Computed values

ordered Mg<sub>0.5</sub>Hg<sub>0.5</sub>Te (Pmn2<sub>1</sub>, no. 31), at 4 gigapascals | r²SCAN+SOC | volume 31.6 Å³/atom
NbVMo2Se8 (Pmm2) | DFT-PBEsol | net moment 0.00 μB/atom
ordered Ge<sub>0.75</sub>Si<sub>0.25</sub> (Pmma, no. 51) | DFT (LDA) | energy of formation 0.02 eV/atom
Mg<sub>3</sub>BeP<sub>2</sub>O (P4/mmm, no. 123) | GW (G₀W₀@HSE06) | computed band gap 1.30 eV
YMoPb (P4/nmm), on the lattice of YMoGe | DFT-PBEsol | lowest optical phonon at the zone centre (negative if imaginary) 63.86 cm⁻¹
BaSc<sub>2</sub>La (P4/mmm, no. 123) | DFT-HSE06 | computed band gap 0.00 eV
rock-salt PbSe (Fm-3m), +2.4% biaxial strain in the (110) plane | HSE12 | computed band gap 0.82 eV; vs measured: unstrained PbSe (rocksalt, Fm-3m): band gap = 0.26 eV (direct)
CuF<sub>3</sub> (C2/m, no. 12), (001) in-plane biaxial strain of -1.6% | PET-OMat-S+D3(BJ) (machine-learned potential) (remark: without LO-TO splitting) | top optical phonon 497 cm-1